DFT results

When Ba12Pt2Au5 (space group C2/m) is calculated with r²SCAN, the electrons per atom (filled shells, Ba 5p) is 6.0, the band centre from the Fermi level (filled shells, Ba 5p) is -14.44 eV, the electrons per atom (filled shells, Pt 5d) is 9.5, the band centre from the Fermi level (filled shells, Pt 5d) is -3.03 eV, the electrons per atom (filled shells, Au 5d) is 9.8 and the band centre from the Fermi level (filled shells, Au 5d) is -4.73 eV.
When NaO4PtTl (space group Imma, no. 74) is calculated with r²SCAN, the electrons per atom (filled shells, O 2p) is 4.9 and the band centre from the valence band top (filled shells, O 2p) is -3.33 eV.
We ran r²SCAN on P2Pd8Zn (space group C2/m, no. 12) and found that its electrons per atom (filled shells, Pd 4d) is 9.3, its band centre from the Fermi level (filled shells, Pd 4d) is -3.09 eV, its electrons per atom (filled shells, Zn 3d) is 10, its band centre from the Fermi level (filled shells, Zn 3d) is -7.03 eV, its electrons per atom (filled shells, P 3p) is 3.4 and its band centre from the Fermi level (filled shells, P 3p) is -5.56 eV.
We ran r²SCAN on As2Ca4S (space group I-42d, no. 122) and found that its electrons per atom (filled shells, As 4s) is 1.8, its band centre from the valence band top (filled shells, As 4s) is -9.49 eV, its electrons per atom (filled shells, As 4p) is 5.0, its band centre from the valence band top (filled shells, As 4p) is -1.33 eV, its electrons per atom (filled shells, S 3p) is 5.4 and its band centre from the valence band top (filled shells, S 3p) is -3.16 eV.
When Se (space group Cc, no. 9) is calculated with r2SCAN+rVV10, the electrons per atom (filled shells, Se 4p) is 4.1 and the band centre from the valence band top (filled shells, Se 4p) is -3.02 eV.
We ran r²SCAN on La2Ni8P (space group Amm2) and found that its electrons per atom (filled shells, P 3p) is 3.8 and its band centre from the Fermi level (filled shells, P 3p) is -4.82 eV.
When AgCl6InPb (space group P-31c, no. 163) is calculated with r2SCAN+rVV10, the electrons per atom (filled shells, Ag 4d) is 9.9, the band centre from the valence band top (filled shells, Ag 4d) is -1.57 eV, the electrons per atom (filled shells, Pb 6s) is 2.0, the band centre from the valence band top (filled shells, Pb 6s) is -6.74 eV, the electrons per atom (filled shells, Pb 6p) is 1.2 and the electrons per atom (filled shells, In 5s) is 0.8.
When ZrPd5Ga2 (space group I4/mmm) is calculated with r²SCAN, the electrons per atom (filled shells, Ga 4p) is 2.2 and the band centre from the Fermi level (filled shells, Ga 4p) is -4.42 eV.
When Sc2RuGa8 (space group P4/mmm) is calculated with r²SCAN, the electrons per atom (filled shells, Sc 3d) is 2.1, the band centre from the Fermi level (filled shells, Sc 3d) is -2.27 eV, the electrons per atom (filled shells, Ru 4d) is 7.6, the band centre from the Fermi level (filled shells, Ru 4d) is -2.56 eV, the electrons per atom (filled shells, Ga 4s) is 1.1 and the band centre from the Fermi level (filled shells, Ga 4s) is -6.61 eV.
We ran r²SCAN on La12Co6Si (space group Im-3) and found that its electrons per atom (filled shells, La 5d) is 2.3, its band centre from the Fermi level (filled shells, La 5d) is -1.56 eV, its electrons per atom (filled shells, La 4f) is 0.2, its band centre from the Fermi level (filled shells, La 4f) is -1.20 eV, its electrons per atom (filled shells, Co 3d) is 7.9 and its band centre from the Fermi level (filled shells, Co 3d) is -1.72 eV.
We ran r²SCAN on MnPt9Ti2 (space group P4/mmm, no. 123) and found that its electrons per atom (filled shells, Ti 3d) is 2.7, its band centre from the Fermi level (filled shells, Ti 3d) is -3.09 eV, its electrons per atom (filled shells, Mn 3d) is 5.4, its band centre from the Fermi level (filled shells, Mn 3d) is -2.86 eV, its electrons per atom (filled shells, Pt 5d) is 8.9 and its band centre from the Fermi level (filled shells, Pt 5d) is -3.72 eV.
When Cu4La2SnZn (space group P-3m1, no. 164) is calculated with r²SCAN, the electrons per atom (filled shells, La 5d) is 2.5, the band centre from the Fermi level (filled shells, La 5d) is -2.06 eV, the electrons per atom (filled shells, La 4f) is 0.2, the band centre from the Fermi level (filled shells, La 4f) is -1.82 eV, the electrons per atom (filled shells, Cu 3d) is 9.7 and the band centre from the Fermi level (filled shells, Cu 3d) is -3.18 eV.
We ran r²SCAN on AlRhTh (space group P-62m, no. 189) and found that its electrons per atom (filled shells, Th 6d) is 2.8, its band centre from the Fermi level (filled shells, Th 6d) is -2.59 eV, its electrons per atom (filled shells, Th 5f) is 0.6, its band centre from the Fermi level (filled shells, Th 5f) is -1.89 eV, its electrons per atom (filled shells, Rh 4d) is 8.3 and its band centre from the Fermi level (filled shells, Rh 4d) is -2.88 eV.
We ran r2SCAN+rVV10 on CaAu2BiSb (space group P21/m) and found that its electrons per atom (filled shells, Au 5d) is 9.7, its band centre from the Fermi level (filled shells, Au 5d) is -5.10 eV, its electrons per atom (filled shells, Bi 6s) is 1.9, its band centre from the Fermi level (filled shells, Bi 6s) is -11.24 eV, its electrons per atom (filled shells, Bi 6p) is 3.5 and its band centre from the Fermi level (filled shells, Bi 6p) is -3.17 eV.
When Co5InY5 (space group Cmcm, no. 63) is calculated with r²SCAN, the electrons per atom (filled shells, In 5p) is 2.5 and the band centre from the Fermi level (filled shells, In 5p) is -2.39 eV.
We ran r²SCAN on EuPd2Pt3 (space group P6/mmm, no. 191) and found that its electrons per atom (filled shells, Pt 5d) is 8.9 and its band centre from the Fermi level (filled shells, Pt 5d) is -3.19 eV.
When Ba4GaMg3 (space group P4/mmm, no. 123) is calculated with r²SCAN, the electrons per atom (filled shells, Ba 5p) is 6.0, the band centre from the Fermi level (filled shells, Ba 5p) is -14.15 eV, the electrons per atom (filled shells, Ga 4s) is 1.8, the band centre from the Fermi level (filled shells, Ga 4s) is -5.52 eV, the electrons per atom (filled shells, Ga 4p) is 2.8 and the band centre from the Fermi level (filled shells, Ga 4p) is -0.88 eV.
We ran r²SCAN on AuNb2Pt (space group Cmmm, no. 65) and found that its electrons per atom (filled shells, Nb 4d) is 4.3, its band centre from the Fermi level (filled shells, Nb 4d) is -2.46 eV, its electrons per atom (filled shells, Pt 5d) is 8.8, its band centre from the Fermi level (filled shells, Pt 5d) is -4.08 eV, its electrons per atom (filled shells, Au 5d) is 9.5 and its band centre from the Fermi level (filled shells, Au 5d) is -5.66 eV.
We ran r²SCAN on Au2Zn6Zr (space group C2/m, no. 12) and found that its electrons per atom (filled shells, Zr 4d) is 3.7, its band centre from the Fermi level (filled shells, Zr 4d) is -2.43 eV, its electrons per atom (filled shells, Au 5d) is 9.7, its band centre from the Fermi level (filled shells, Au 5d) is -5.32 eV, its electrons per atom (filled shells, Zn 3d) is 10 and its band centre from the Fermi level (filled shells, Zn 3d) is -7.88 eV.
When Rb2B10O14(OH)4·H2O (space group P-1, no. 2) is calculated with r²SCAN, the electrons per atom (filled shells, O 2p) is 4.9 and the band centre from the valence band top (filled shells, O 2p) is -2.83 eV.
When CuPdTe2 (space group C2/m, no. 12) is calculated with r²SCAN, the electrons per atom (filled shells, Cu 3d) is 9.7, the band centre from the Fermi level (filled shells, Cu 3d) is -2.97 eV, the electrons per atom (filled shells, Pd 4d) is 9.3, the band centre from the Fermi level (filled shells, Pd 4d) is -3.11 eV, the electrons per atom (filled shells, Te 5s) is 1.9 and the band centre from the Fermi level (filled shells, Te 5s) is -11.62 eV.
We ran r²SCAN on Au4Ge2La (space group P42/mnm, no. 136) and found that its electrons per atom (filled shells, La 5d) is 2.2, its band centre from the Fermi level (filled shells, La 5d) is -2.75 eV, its electrons per atom (filled shells, La 4f) is 0.2, its band centre from the Fermi level (filled shells, La 4f) is -1.98 eV, its electrons per atom (filled shells, Au 5d) is 9.6 and its band centre from the Fermi level (filled shells, Au 5d) is -4.76 eV.
When Al3Au2CuHf3 (space group P-62m, no. 189) is calculated with r²SCAN, the electrons per atom (filled shells, Hf 5d) is 3.1, the band centre from the Fermi level (filled shells, Hf 5d) is -2.75 eV, the electrons per atom (filled shells, Cu 3d) is 9.6, the band centre from the Fermi level (filled shells, Cu 3d) is -4.42 eV, the electrons per atom (filled shells, Au 5d) is 9.4 and the band centre from the Fermi level (filled shells, Au 5d) is -6.18 eV.
We ran r²SCAN on K3Y3RhO8 (space group R-3m) and found that its electrons per atom (filled shells, K 3p) is 5.9, its band centre from the valence band top (filled shells, K 3p) is -13.15 eV, its electrons per atom (filled shells, Y 4d) is 1.2, its band centre from the valence band top (filled shells, Y 4d) is -3.13 eV, its electrons per atom (filled shells, Rh 4d) is 7.0 and its band centre from the valence band top (filled shells, Rh 4d) is -3.07 eV.
When CuMgRh2 (space group P4/mmm, no. 123) is calculated with r²SCAN, the electrons per atom (filled shells, Rh 4d) is 8.6, the band centre from the Fermi level (filled shells, Rh 4d) is -2.15 eV, the electrons per atom (filled shells, Cu 3d) is 9.6 and the band centre from the Fermi level (filled shells, Cu 3d) is -2.72 eV.
When Ca6RuGa2 (space group P-62m) is calculated with r²SCAN, the electrons per atom (filled shells, Ru 4d) is 8.5, the band centre from the Fermi level (filled shells, Ru 4d) is -1.02 eV, the electrons per atom (filled shells, Ga 4s) is 1.7, the band centre from the Fermi level (filled shells, Ga 4s) is -5.70 eV, the electrons per atom (filled shells, Ga 4p) is 3.2 and the band centre from the Fermi level (filled shells, Ga 4p) is -1.04 eV.
When CuFe3Sb12 (space group R-3, no. 148) is calculated with r²SCAN, the electrons per atom (filled shells, Sb 5p) is 3.3 and the band centre from the Fermi level (filled shells, Sb 5p) is -3.00 eV.
We ran r²SCAN on Mg2Ni2Al3 (space group C2/m) and found that its electrons per atom (filled shells, Ni 3d) is 9.0, its band centre from the Fermi level (filled shells, Ni 3d) is -2.19 eV, its electrons per atom (filled shells, Al 3p) is 2.7 and its band centre from the Fermi level (filled shells, Al 3p) is -3.50 eV.
When Cl6IrMg (space group C2, no. 5) is calculated with r2SCAN+rVV10, the electrons per atom (filled shells, Ir 5d) is 7.1, the band centre from the Fermi level (filled shells, Ir 5d) is -3.02 eV, the electrons per atom (filled shells, Cl 3p) is 5.4 and the band centre from the Fermi level (filled shells, Cl 3p) is -2.80 eV.
When BaGa3Pt2 (space group Cmcm, no. 63) is calculated with r²SCAN, the electrons per atom (filled shells, Ba 5p) is 5.9, the band centre from the Fermi level (filled shells, Ba 5p) is -13.80 eV, the electrons per atom (filled shells, Pt 5d) is 9.0, the band centre from the Fermi level (filled shells, Pt 5d) is -3.87 eV, the electrons per atom (filled shells, Ga 4s) is 1.2 and the band centre from the Fermi level (filled shells, Ga 4s) is -7.01 eV.
We ran r2SCAN+rVV10 on Sr2CoIr (space group R3m) and found that its electrons per atom (filled shells, Co 3d) is 7.8, its band centre from the Fermi level (filled shells, Co 3d) is -2.43 eV, its electrons per atom (filled shells, Ir 5d) is 8.4 and its band centre from the Fermi level (filled shells, Ir 5d) is -2.68 eV.
When CuHfInTe3 (space group Pnma, no. 62) is calculated with r2SCAN+rVV10, the electrons per atom (filled shells, Te 5s) is 1.7, the band centre from the valence band top (filled shells, Te 5s) is -11.86 eV, the electrons per atom (filled shells, Te 5p) is 4.5 and the band centre from the valence band top (filled shells, Te 5p) is -3.43 eV.